Simulation summary

BiCd2Cl7 (P21) by HSE06 → calculated minimum direct band gap 4.44 eV